Crystal	Space group	Case	Theory	Remark	Result	expt.
ScAs<sub>3</sub>S<sub>6</sub>	P2<sub>1</sub>/m, monoclinic	substitutional phosphorus impurity at the sulfur site (P<sub>S</sub>) (site 2 of 6), 1 out of 24	LDA	doubtful: the moment doesn't fit the electron count, so bands are partly filled on this k-mesh	calculated maximum gap around the Fermi energy 0.220 eV; calculated occupied-unoccupied gap 0.000 eV	-
Fe<sub>2</sub>O<sub>3</sub>	R-3c, rhombohedral	-	r2SCAN	doubtful: the run may have ended in a false, metastable or unconverged electronic or spin state	lattice parameter a 4.793 angstrom; c-axis lattice parameter 13.14 angstrom; mass per unit volume 6.087 g cm⁻³; nearest-neighbor distance averaged over all atoms 1.893 angstrom; average distance from Fe to its 6 nearest neighbors 1.925 angstrom	a = 5.035, c = 13.72 Å (corundum), density 5.25 g/cm³ (288 to 293 K)
AlZn<sub>2</sub>Y<sub>3</sub>Mg<sub>3</sub>	-	(10-10) film, approximately 13 Å thick, indexed in the unit cell of the ordered structure	optB88-vdW	doubtful: the cells may differ in a second way, such as a distortion that only some of them made, so their differences needn't come from the stated change	electron work function 3.29 eV	-
ZnNiTi<sub>4</sub>	P4/mmm, tetragonal	-	HISS	-	N(E) within ~0.2 eV of E<sub>F</sub> 0.458 states/eV per atom	-
(100)-oriented Rh<sub>2</sub>Ge surface	Pnma, orthorhombic	d<sub>slab</sub> = 5.4 Å	r2SCAN+SOC	doubtful: it includes the strain energy of another functional's geometry	surface energy γ 1.81 J/m²	-
AlB<sub>5</sub>P<sub>4</sub>As<sub>2</sub>	P3m1, trigonal	neutral vacant boron site (Va<sub>B</sub>) (site 3 of 5), 36 atoms per supercell	r2SCAN	-	average outward displacement of the defect's nearest neighbors 0.109 angstrom; largest displacement magnitude among host-lattice atoms 0.191 angstrom	-
(010)-oriented Mo<sub>6</sub>W<sub>3</sub>Nb surface	P2<sub>1</sub>/m, monoclinic	d<sub>slab</sub> = 4.4 Å	r2SCAN	-	electron work function 4.47 eV	-
Ag<sub>3</sub>RhSc<sub>2</sub>Mg<sub>2</sub>	I4/mmm, tetragonal	-	PET-MAD-S 1.6 (machine-learned potential)	-	transverse elastic wave velocity in the polycrystal 2.243 km/s; θ<sub>D</sub> from elastic constants 285.0 K	-